{"compound": "HexSH adsorbed on W(110), with half a layer of O in threefold hollows (2×1)", "system": "undissociated, 0.88 molecules/nm²", "method": "vdW-DF2", "remark": "at best metastable, as a reacted form is lower in r2SCAN+rVV10", "d_min(S_ads-W_surf) [Å]": 2.73}
{"compound": "H2S adsorption on the pristine WC(0001) slab with W termination", "system": "undissociated, 1.14 molecules/nm²", "method": "vdW-DF2", "remark": "at best metastable, as a reacted form is lower in r2SCAN+rVV10", "d_min(S_ads-W_surf) [Å]": 2.56}
{"compound": "H2S* on clean W2N(001) (tetragonal, β-Mo2N prototype)", "system": "undissociated, 0.68 molecules/nm²", "method": "RPBE", "remark": "the clean slab may have lower forms; the surface is metastable, as it has a lower form; at best metastable, as a reacted form is lower in r2SCAN+rVV10; a bond of the surface opens", "d_min(S_ads-W_surf) [Å]": 2.58}